Calculated properties

Within r2SCAN+rVV10, MgTa2O6 (P42/mnm) is found to have a magnetic moment of 0.00 μB/atom. Within DFT (r2SCAN), YbHf2Zr2N4 (C2/m, no. 12) is found to have a magnetic moment of 0.00 μB/atom.